Computed values

formula, space group, theory, result
Ni(BF4)2, C2/c, r2SCAN+U+rVV10, minimum boron–fluorine bond distance d_min 1.34 Å; minimum nickel–fluorine bond distance d_min 1.99 Å
Rb2Te3, Pnma, r2SCAN+rVV10, shortest Te–Te bond length 2.84 Å; minimum rubidium–tellurium bond distance d_min 3.63 Å
SrCa6Rh intermetallic, C2/c, r2SCAN, minimum calcium–rhodium bond distance d_min 2.75 Å; minimum strontium–calcium bond distance d_min 4.01 Å
strontium aluminum telluride (SrAl2Te4), I422, r2SCAN+rVV10, minimum aluminum–tellurium bond distance d_min 2.63 Å; minimum strontium–tellurium bond distance d_min 3.50 Å
lithium scandium plutonium chloride (LiScPuCl6), P-31c, r2SCAN+rVV10, minimum scandium–chlorine bond distance d_min 2.51 Å; minimum lithium–chlorine bond distance d_min 2.54 Å; minimum plutonium–chlorine bond distance d_min 2.83 Å
La8Sb3P3, C2, r2SCAN+rVV10, minimum lanthanum–phosphorus bond distance d_min 2.92 Å; minimum lanthanum–antimony bond distance d_min 3.17 Å
Hf2Ni2GaBi intermetallic, I-42d, r2SCAN, minimum hafnium–nickel bond distance d_min 2.52 Å; minimum nickel–gallium bond distance d_min 2.58 Å; minimum nickel–bismuth bond distance d_min 2.64 Å
Sc5Ga3 intermetallic, C2/m, r2SCAN, shortest Ga–Ga bond length 2.75 Å; minimum scandium–gallium bond distance d_min 2.80 Å
barium platinum lead hydride (BaPtPbH2), P63/mmc, r2SCAN, minimum platinum–hydrogen bond distance d_min 1.67 Å; minimum platinum–lead bond distance d_min 2.81 Å; minimum barium–hydrogen bond distance d_min 2.89 Å
Sc5Mg4Ni intermetallic, P4/mmm, r2SCAN, minimum scandium–nickel bond distance d_min 2.73 Å; minimum scandium–magnesium bond distance d_min 3.18 Å
vanadium molybdenum germanide (VMo5Ge2), P-4m2, r2SCAN, minimum vanadium–molybdenum bond distance d_min 2.43 Å; shortest Mo–Mo bond length 2.46 Å; minimum molybdenum–germanium bond distance d_min 2.70 Å
lithium indium titanium chloride (LiIn2TiCl6), P-1, r2SCAN+U, minimum titanium–chlorine bond distance d_min 2.39 Å; minimum lithium–chlorine bond distance d_min 2.53 Å; minimum indium–chlorine bond distance d_min 3.20 Å